compound & symmetry & system & method & remark & result \\
\hline
RuNiCuAl2 & I4mm & (110) surface, 6.3 Å film & r2SCAN & - & average distance from each atom to its closest neighbor 2.465 angstrom; separation of the film's two opposite outermost atomic planes 4.261 angstrom; smallest interatomic separation 2.371 angstrom \\
orthorhombic RhAlIn$_2$ & Pnma & - & r2SCAN & - & N(E) within ~0.4 eV of E$_F$ 0.350 states/eV per atom \\
tetragonal Hf$_4$Ru$_5$Sn & P4/mmm & - & HSE06 & - & calculated energy gap 0.00 eV \\
orthorhombic barium triselenide (BaSe$_3$) & Cmcm & (001) surface plane, 5.8 Å film & HSE06 & - & surface energy σ 0.16 J m⁻² \\
Mg2Hg4Se3Te3 & P1 & Al substituting for Hg (site 3 of 4), 1 in 12 & r2SCAN & - & substitution energy E$_{sub}$ -0.72 eV \\
cubic molybdenum dioxide (MoO$_2$) & Fm$\bar{3}$m & (110) surface plane, 8.7 Å film & LDA & - & magnetic moment per atom 0.42 μ_B/atom \\
orthorhombic Zr$_7$TaHg$_8$ & Fmmm & close pair & r2SCAN & - & N(E) within ~0.4 eV of E$_F$ 0.837 states/eV per atom; pairwise interaction energy ΔE$_{int}$ (positive = repulsive) -0.041 eV \\
trigonal InAuNiSn & P3m1 & neutral tin interstitial, 36-atom cell & HISS & - & N(E) within ~0.4 eV of E$_F$ 0.328 states/eV per atom \\
CsAlH2 & Cmcm & (100) surface, 11.9 Å film & vdW-DF & doubtful: it includes the strain energy of another functional's geometry & surface energy σ 0.43 J m⁻² \\
Mg3VRh4 & R-3m & (10-10) surface, 3.7 Å film & PBEsol & - & surface energy σ 2.02 J m⁻² \\
tetragonal MgAg$_2$SiS$_4$ & I$\bar{4}$2m & neutral silver-on-magnesium antisite, 32-atom cell, from the pure elements & HSE06 & doubtful: it includes the strain energy of another functional's geometry & formation energy E$_f$ 3.55 eV \\
hexagonal Hf$_6$PtP$_2$ & P$\bar{6}$2m & - & HSE06 & doubtful: it includes the strain energy of another functional's geometry & formation energy -0.95 eV per atom \\